We ran DFT (LDA) on tetragonal AgCuHgSiS4 (space group I-4, no. 82) and found that its calculated electronic band gap is 0.27 eV.
When substitutional arsenic on the sulfur site (site 1 of 4) in trigonal WVS4 (space group P-3m1, no. 164) (1 in 24) is calculated with PBEsol+DMFT, the maximum PM-phase persistent d-shell moment is 0.536 μB and the largest instantaneous d-electron local moment is 1.831 μB.